Ni (Fm3̄m), N interstitial defect, ferromagnetic, under 1 bar each of NH3 and H2, if no compound forms by RPBE (remark: this method missed its lab check on heats of solution) => base-10 logarithm of the solid solubility of nitrogen at 100 °C in atoms per matrix atom -20.8, base-10 logarithm of the solid solubility of nitrogen at 400 °C in atoms per matrix atom -11.0, base-10 logarithm of the solid solubility of nitrogen at 800 °C in atoms per matrix atom -6.3
gaseous tris(dimethylamido)aluminium (Al(NMe2)3), C atom (bonded to 3 H and N; one of 6 alike), isolated molecule by HSE06 ΔSCF on r2SCAN+rVV10 geometries (remark: its lab check passed, but lacked some of these elements) => C 1s photoelectron peak position on a vacuum-referenced binding-energy scale calibrated with one experimental line 291.06 eV, C 1s core-level shift with respect to C bound to 4 H atoms in gaseous CH₄ 0.22 eV
Si (Fd-3m) with Ga on 1.85% of the Si sites (9.2×10²⁰ cm⁻³), periodic array of neutral dopants, at the undoped r2SCAN lattice, no spin-orbit coupling by HSE06 on r2SCAN geometries (remark: not checked against measurements) => hole–dopant scattering potential (rms matrix element × cell volume) for states 0.67 Å⁻¹ apart and 0.38 eV from the band edge 47 eV Å³
a free-standing (-111) film of 6 cation layers cut from monoclinic (P21/c) Hf0.5Zr0.5O2, Hf and Zr in alternate planes, bare, doped with 1 Si for Hf per 44 Å² cell, dopants in the second cation layer by r2SCAN+rVV10 (remark: this method missed its lab check) => segregation energy E_seg with respect to the middle of the film (negative values favor segregation) -0.035 eV per Si
4H-SiC, Mg substituting for Si, on the quasi-cubic site of Si, net spin 3 μB at charge +1 and 2 μB at charge 0 by r2SCAN (remark: such values missed their lab check) => FWHM at 0 K of the luminescence from electron capture by a centre of charge +1 0.28 eV
clean α-Al₂O₃(0001) surface, C atom (in C9H24HfN3; bonded to 2 H, N and C; C-N 1.49 Å, C-C 1.52 Å; one of 2 alike) of the adsorbed product of the step Hf(NEtMe)4 → Hf(NEtMe)3* + NEtMe*, coverage 0.73 per nm² by r2SCAN ΔSCF on r2SCAN+rVV10 geometries (remark: its lab check passed, but had no case like this; the product may have lower forms) => carbon 1s ionisation energy referred to the adsorbate-free surface's vacuum level after calibration against a single measured line 290.75 eV
gaseous BH(PH3), name: hydrido(phosphine)boron by CCSD(T)//ωB97X-D3(BJ) (remark: not checked against measurements) => IE_v 7.29 eV, adiabatic IP 6.99 eV, EA_ad 0.49 eV, vertical detachment energy (VDE) of the anion 0.69 eV
amorphous In-Ga-O with In:Ga = 1:1, O atom (neighbours Ga at 1.84 Å (which has 4 O), Ga at 1.84 Å (4 O), In at 2.08 Å (5 O)), defect-free, quenched sample 4, 1 eV broadening, energy scale calibrated to ZnO's measured peak by r2SCAN with half a core hole (remark: not checked against measurements; a learned potential made the glass) => absolute height of the 1st of 2 peaks in the oxygen K-edge absorption spectrum 1.15 Mb, σ_peak (O K-edge, 2nd of 2 peaks) 0.94 Mb
sodium–xenon neutral-atom pair in isolation, lowest electronic state found, positive if the Xe end is positive by scalar-relativistic r2SCAN => μ at 0.6 Å separation 1.35 D, μ at 0.7 Å separation 3.91 D, μ at 0.8 Å separation 3.91 D, μ at 0.9 Å separation 3.70 D, μ at 1 Å separation 3.53 D, μ at 1.1 Å separation 3.36 D
reaction Si(OH)₃-SiH₃ + H2O (Si-Si cleavage, aqueous, Si cluster model), 3 further explicit waters, in pure water, associative path by LC-ωPBE-D3(BJ)/SMD//B3LYP-D4 (remark: this method missed its lab check) => Gibbs energy of activation at 25 °C taken as the largest increase from the reactants or any preceding minimum 112.4 kJ/mol, log10 k (Eyring, per bond, k in s⁻¹, 25 °C, pure water) -6.9
AlN(0001) with 3/4 ML NH₂ and 1/4 ML NH₃ on the top-layer Al atoms, reaction N-H* + Mo(NtBu)2(NMe2)2 → N-Mo(NtBu)(NHtBu)(NMe2)2* (Mo(NtBu)2(NMe2)2 = bis(tert-butylimido)bis(dimethylamido)molybdenum), 1.00 nm² cell, gas at 10 Pa by transition-state theory on optB88-vdW//r2SCAN+rVV10 (remark: r2SCAN+rVV10 missed its lab check on sticking probabilities; a lower path may exist; crowded by its periodic images; the polar slab has an unscreened field; the saddle may be that of another motion; with estimated vibrations) => log10 of the surface reaction rate constant relative to the adsorbed state, k in s⁻¹, T = 250 °C -10.3
low-density non-crystalline InGaZnO₄ (mass density 4.75 g/cm³), Zn atom (bonded to 4 O; 3.61 Å from the defect) (the lower in shift of 2 such) at interstitial H (charge +1; as a hydroxyl; nearest metals In at 2.6 Å, In at 2.6 Å, Ga at 2.8 Å, Zn at 3.4 Å and In at 3.5 Å) by r2SCAN (remark: not checked against measurements; a learned potential made the glass; without the cell's charged background, about 0.2 eV higher per unit of positive charge; with the core hole its sign may differ) => Zn 1s BE shift (initial state only) vs. mean Zn BE of the defect-free film -0.27 eV, initial-state Zn 1s core-level binding energy shift relative to the same atom in the defect-free structure -0.07 eV
interstitial H in a stack of monoclinic ZrO2(010) between TiN(001) electrodes with 5.5 more O per nm², 3.3 Å inside the electrode from interface 1, 9.2×10¹³ per cm² by LAK (remark: one site in one model; only metastable here; only its sign was checked against measurements) => electron Schottky barrier shift (positive if the effective work function rises) 0.01 eV
rhombohedral YOF, Cu interstitial defect by r2SCAN with HSE06 band edges (remark: a lower state may be missing; the carriers may be the host's own; a charge may not be stable; a further charge may be stable) => highest stable charge q 3 e
anatase-type TiO₂ containing 1 titanium vacancy and 4 O-site F for every 16 formula units, lowest arrangement found, stress-free, space group C2 by HSE06 on r2SCAN+rVV10 geometries (remark: not checked against measurements) => computed bandgap 3.7 eV
HBr adsorbed on bare rutile-phase SnO₂(110), coverage 0.78 per nm², reacted: split into Br (on Sn) and H (on O), 1 Br-H bond opened by r2SCAN+rVV10 (remark: not checked against measurements; depends on the slab's thickness) => reactive chemisorption energy, gas-phase reference (negative = exothermic) -2.61 eV